First-principles data

Q: What does DFT-LDA give for monoclinic CdAl2O4 in P2_1/m (+2% biaxial strain in the (001) plane) (remark: doubtful)?
A: The m_h* (harmonic average over directions) is 2.005 m0.

Q: What does mBJ give for orthorhombic CaB4O7 in Cmcm (+3.6% biaxial strain in the (001) plane)?
A: The calculated minimum direct band gap is 8.015 eV.